With BEEF-vdW, on RPBE's structures, we obtain for a (100) slab of orthorhombic Ir2 O10 Ti3 (Cmmm) (slab: large) a BEEF-vdW adsorption energy of OOH of 3.61 eV.